Computed values

Compound	Space group	Method	Remark	Energy of formation [eV/atom]
PdNbSi	P6$_3$/mmc, no. 194	r²SCAN	-	-0.49
Sn4CGe3	P-4m2	PET-OMat-S (machine-learned potential)	-	0.35
In4AlAs5	R3m	MACE-MPA-0 (machine-learned potential)	-	-0.27
GaPtRh$_2$	P4/mmm, no. 123	PET-OMat-S (machine-learned potential)	-	-0.34
ZnLiRbF$_6$	P312, no. 149	PBEsol	-	-1.98
Ag4SiGeTe6	Cm	PBEsol	-	-0.02
Ba4Ge2SeS7	P1	HSE06	doubtful: it includes the strain energy of another functional's geometry	-1.62
Cs$_4$FrHBr$_4$	I4/m, no. 87	r²SCAN	-	-1.72
TlCa$_2$IO$_6$	R3, no. 146	r²SCAN	-	-1.72
Al$_2$PdY	Cmcm, no. 63	PBEsol	-	-0.82
Ba3PdO4	I4/mmm	r²SCAN	-	-2.26
VRb$_3$Se$_4$	I$\bar{4}$3m, no. 217	r²SCAN	-	-1.22
Pb$_2$Cd$_2$PSb$_3$	C2, no. 5	HSE06	-	0.03
GaZnTiAl	Pmmm, no. 47	PET-MAD-S 1.6 (machine-learned potential)	-	-0.42
Na$_2$Cs$_4$PAs	P$\bar{6}$m2, no. 187	HSE06	doubtful: it relaxed to a cell whose proportions differ from the given one's by over 8%	-0.31
In$_2$Cd$_2$Zn$_3$S$_8$	F222, no. 22	PBEsol	-	-0.67